Computed values

When a Zn atom (bonded to 4 O; 2.87 Å from the defect) at an O vacancy holding two H (charge 0; as two H on metals; the missing O was bonded to 2 In and 1 Zn; nearest metals In at 2.0 Å, In at 2.1 Å, Zn at 2.2 Å, Ga at 2.9 Å and Zn at 3.3 Å) in InGaZnO4 (amorphous, quench rate = 3 K/ps) is calculated with HSE06 on r2SCAN geometries (remark: such values missed their lab check; a learned potential made the glass; the sign means little, as η is near 1), the quadrupole coupling C_Q of ⁶⁷Zn is 30.0 MHz.